Computed values

gas-phase ion-pair formation e⁻ + In(hmds) → In⁺ + hmds⁻ + e⁻, hmds: bis(trimethylsilyl)amido / ωB97M-V//ωB97X-D3(BJ) (remark: not checked against measurements) / thermochemical threshold at 0 K: 6.66 eV